OH-terminated amorphous SiO2 (4.1 OH nm⁻²), reaction O-[C6H15Si]* + Ru(EtCp)2 → O-Ru(EtCp)* + [C6H15Si]EtCp (Ru(EtCp)2 = bis(ethylcyclopentadienyl)ruthenium) at a full inhibitor layer of (tert-butyl)(dimethylamino)dimethylsilane (bound by SiMe2(tBu)(NMe2) + H* → SiC6H15* + C2H7N; 2.1 per nm²), less one molecule per cell,, cell footprint 1.45 nm², gas pressure set to 10 Pa; transition-state theory on r2SCAN+rVV10 (remark: not checked against measurements; from a constrained structure, not a true saddle; one patch of a glass that a learned potential made; the final products' energy is unknown; the slab has a lower form; with estimated vibrations); log10 of the net rate per site in s⁻¹ at 150 °C, for this reaction in the absence of competing ones: -54.0; log10 of the net rate per site in s⁻¹ at 250 °C, for this reaction in the absence of competing ones: -44.4; log10 of the net rate per site in s⁻¹ at 350 °C, for this reaction in the absence of competing ones: -37.7